First-principles data

formula	space group	functional	remark	electronic density of states near the Fermi level (within about 0.2 eV) [states/eV per atom]
BaPbO2S	P4/mmm	DFT (PBE)	doubtful	0.277
ZrNb3C4	R-3m	vdW-DF	-	0.354